Computed values

RPBE run on diffusion of the Co self-interstitial in bulk CoSi2 (remark: the same calculation in r2SCAN missed its lab check) finished: migration barrier = 2.33 eV
optB86b-vdW on r²SCAN geometries run on cubic nickel monoaluminide (NiAl) in Pm-3m, Zn diffusion by exchange with a vacancy, on Al's site, paired with a vacancy of Al (remark: not checked against measurements; an upper bound; activation energies built on it missed their lab check) finished: migration barrier (in all three dimensions) = 1.87 eV, top of the highest hop in which the guest moves (above the lowest guest-vacancy pair) = 1.71 eV